VMgBO$_{4}$ (space group Cmcm, no. 63) was studied in r2SCAN+U, where its enthalpy of formation equals -2.70 eV atom⁻¹.
Within r2SCAN+U, SrCaVF6 (space group P-31c) is found to have an enthalpy of formation of -3.76 eV atom⁻¹.
C$_{22}$H$_{20}$CdN$_{6}$O$_{10}$ (space group P$\bar{1}$, no. 2) was studied in r2SCAN+rVV10, where its enthalpy of formation equals -0.42 eV atom⁻¹.
TiGaAcO$_{5}$ (space group C2/c, no. 15) was studied in r2SCAN, where its enthalpy of formation equals -3.12 eV atom⁻¹.